Calculated properties

We ran LAK on ScVCr2O6 [R3, rhombohedral] (remark: not the ground state; doubtful: it includes the strain energy of another functional's geometry) and found that its E_form is -2.89 eV per atom.